DFT results

Si2GeN4 [P21/m], +2% uniaxial strain along [100], other dimensions held | GFN1-xTB (tight binding) | mean electron effective mass 1.08 m_e
Sc$_{2}$GaIn$_{3}$N$_{6}$ [Cm, No. 8], -1% (100) biaxial strain | GGA-PBEsol | mean electron effective mass 0.19 m_e
SnPtS$_{4}$ [P2/m, No. 10] | rev-vdW-DF2 | mean electron effective mass 0.59 m_e
In$_{2}$Al$_{3}$BN$_{6}$ [Cm, No. 8] | r²SCAN | mean electron effective mass 0.27 m_e
Hf$_{2}$ZrGe$_{2}$O$_{10}$ [R3m, No. 160] | vdW-DF | mean electron effective mass 0.78 m_e
Cu2HOI [Pnma] | PBE+D3(BJ) | mean electron effective mass 0.22 m_e
ordered Ta$_{0.5}$Nb$_{0.5}$N [Imm2, No. 44] | revTPSS | mean electron effective mass 0.45 m_e
beta-Si3N4 [P63/m] | GGA-PBE | mean electron effective mass 0.50 m_e; vs experimental value: Si3N4 (amorphous): electron mass 0.5 m_e (film, approximate value)
zinc metastannate [Pnma, No. 62] | r²SCAN | mean electron effective mass 0.21 m_e
In$_{5}$Ga$_{3}$Te$_{3}$Se$_{5}$ [Cm, No. 8], uniaxial strain ∥ [010]: -2% | PBE+D3(BJ) (remark: doubtful: the gap is so narrow that the bands may be inverted) | mean electron effective mass 0.07 m_e
Sc$_{2}$Ge$_{2}$O$_{5}$ [P$\bar{3}$m1, No. 164] | GGA-PBE | mean electron effective mass 0.61 m_e
MgCdZn$_{3}$Te$_{5}$ [R3m, No. 160] | GGA-PBEsol | mean electron effective mass 0.09 m_e
yttrium metaborate [Ibam, No. 72] | GGA-PBEsol | mean electron effective mass 0.87 m_e
titanium orthosilicate [C222$_{1}$, No. 20] | GGA-PBE (remark: doubtful) | mean electron effective mass 6.71 m_e
ordered HfSe$_{1.5}$S$_{0.5}$, free-standing 2D crystal, +1.6% uniaxial strain along the shortest lattice vector, other dimensions fixed | GGA-PBEsol | mean electron effective mass 0.32 m_e
ordered Sc$_{0.5}$In$_{0.5}$N [R$\bar{3}$m, No. 166] | GGA-PBE | mean electron effective mass 0.73 m_e
BaSrHf2O6 [P4/mmm], -0.8% biaxial strain in the (110) plane | GGA-PBEsol | mean electron effective mass 0.46 m_e
Sc$_{2}$In$_{2}$Al$_{3}$N$_{7}$ [R3m, No. 160] | GGA-PBEsol | mean electron effective mass 0.52 m_e
Bi$_{2}$ScAlO$_{6}$ [P4/mmm, No. 123] | GGA-PBE | mean electron effective mass 0.19 m_e
platinum disulfide, free-standing 2D crystal | GGA-PBE | mean electron effective mass 0.40 m_e
Al$_{5}$P$_{2}$As$_{2}$Sb [I$\bar{4}$m2, No. 119] | GGA-PBE (remark: doubtful) | mean electron effective mass 0.45 m_e
Ge$_{2}$SiN$_{4}$ [Cc, No. 9], -1.5% (100) biaxial strain | GGA-PBEsol | mean electron effective mass 0.32 m_e
ordered Rb$_{0.5}$K$_{0.5}$H [P4/mmm, No. 123] | GGA-PBE | mean electron effective mass 0.52 m_e
YLaCl$_{6}$ [P$\bar{6}$, No. 174], +1% (0001) biaxial strain | GGA-PBEsol | mean electron effective mass 2.40 m_e